First-principles data

bare monoclinic HfO2(-111), C atom (in CHO2; bonded to H and 2 O) of reacted HCOOH (split into CHO2 (on Hf) and H (on O)), coverage 0.76 per nm² / r²SCAN+rVV10 (remark: other products may be lower) / C–H bond length: 1.10 Å / shortest C-O bond distance: 1.25 Å / C-O bond length (max): 1.26 Å / Δz above the uppermost heavy atom of the adsorbate-free surface: 1.4 Å
an O vacancy in amorphous In-Ga-Zn oxide (In:Ga:Zn = 5:1:6) / DD-PBE0 (remark: a learned potential made the glass; not checked against measurements; only 10 of 28 sites gave a value; in r2SCAN it would probably ionise first at most sites; a larger cell would probably lower r2SCAN's barrier at most sites) / σ_sites of the minimum single-hop vacancy hopping barrier, q = 0: 0.79 eV
otherwise hydrogen-covered silicon (001)-(2×1) surface, reaction SiH3* + H* → SiH2* + H2(g) (elimination from an adsorbed fragment; the group's H leaves with the other site's H) at the two atoms of one dimer (Ge-SiH3 and Ge-H), in-plane supercell area 2.36 nm² / transition-state theory on r²SCAN+rVV10 (remark: not checked against measurements; a spin crossing wasn't calculated) / common logarithm of the reaction rate constant over the barrier (s⁻¹) at T = 400 °C: -3.4 / common logarithm of the reaction rate constant over the barrier (s⁻¹) at T = 600 °C: 0.7 / common logarithm of the reaction rate constant over the barrier (s⁻¹) at T = 800 °C: 3.3 / common logarithm of the reaction rate constant over the barrier (s⁻¹) at T = 1000 °C: 5.1
gas-phase reaction Si(NMe2)3(OiPr) → Si(NMe2)3(OH) + propene / ωB97M-V//PBE0-D3(BJ) (remark: not checked against measurements) / molar enthalpy of reaction, Δ_rH_m, at 298 K: 67.5 kJ/mol / ΔrG (298 K, 1 bar): 10 kJ/mol / ΔrG (500 K, 1 bar): -31 kJ/mol / ΔrG (700 K, 1 bar): -72 kJ/mol
Cu(100), with half a layer of Cl in fourfold hollows (c(2×2)), reaction SiMe3(NMe2) → C5H14NSi* + H* (by C-H scission, on the surface's metal atoms; SiMe3(NMe2) = (dimethylamino)trimethylsilane), in-plane cell area 1.01 nm² / optB88-vdW//r²SCAN+rVV10 (remark: not checked against measurements) / reaction energy from the separated reactants to the adsorbed products: 0.05 eV
polar orthorhombic (Pca21) HfO2 with La on 3.12% of the cation sites, Gd on 3.12% of the cation sites and compensating vacancies on 1.56% of the O sites, stress-free, one quasi-random Hf30LaGdO63 cell, single domain, axis 1 the long one and 3 along the polarization as counted from fluorite / r²SCAN+rVV10 / e33^clamped-ion: 0.58 C m⁻² / internal-strain term of e33: -2.09 C m⁻² / unrelaxed-ion elastic constant C33: 436 GPa
RuO4/α-cristobalite SiO2(101), surface groups: 2.4 OSiMe3 nm⁻² + 2.4 OH nm⁻², molecular adsorption, coverage 0.61 nm⁻² / HSE06-D3//r²SCAN+rVV10 (remark: not checked against measurements; one of several forms of this termination; at best metastable, as a reacted form is lower in r2SCAN+rVV10) / adsorption energy (negative if bound): -0.61 eV
isolated neutral Cl–Ca diatomic system, spin-polarized (unrestricted), lowest state found / scalar-relativistic Hartree-Fock (remark: unlike r2SCAN's) / net number of unpaired spins at a separation of 0.25 Å: 3 / net number of unpaired spins at a separation of 0.4 Å: 3 / net number of unpaired spins at a separation of 0.45 Å: 3 / net number of unpaired spins at a separation of 0.5 Å: 3 / net number of unpaired spins at a separation of 0.7 Å: 5 / net number of unpaired spins at a separation of 1.1 Å: 3